Simulation summary

Li3AgBi4Se8 in R-3m; r2SCAN; electronic permittivity by r2SCAN 12.42